Relaxed structures from a DFT study of the gas-phase protolysis NbF5 + HBr → NbBrF4 + HF

They can include metastable forms and fragments. Learned potentials proposed many of the starting structures.

The products' complex (1 Br, 5 F, 1 H and 1 Nb atoms, singlet), relaxed in ωB97X-D3(BJ):
8
pbc="F F F"
Nb -0.052 0.412 -0.476
F -0.253 1.581 0.953
F -0.65 -1.148 1.227
F 0.449 1.598 -1.758
F 0.053 -1.161 -1.458
F -1.888 0.331 -0.62
Br 2.145 -0.244 0.546
H 0.196 -1.37 1.587
